Computed values

DFT-r2SCAN gives TaAl3 (I4/mmm, tetragonal) (D0₂₂, uniaxial tension along [111], other stresses relaxed) (remark: past the first instability in r2SCAN) a length of the most stretched Ta–Al bond at 15% tensile strain of 3.204 Å, a length of the most stretched Ta–Al bond at 17.5% tensile strain of 3.261 Å, a length of the most stretched Ta–Al bond at 20% tensile strain of 3.318 Å, a length of the most stretched Ta–Al bond at 22.5% tensile strain of 3.375 Å, a length of the most stretched Ta–Al bond at 25% tensile strain of 3.433 Å and a length of the most stretched Ta–Al bond at 27.5% tensile strain of 3.491 Å.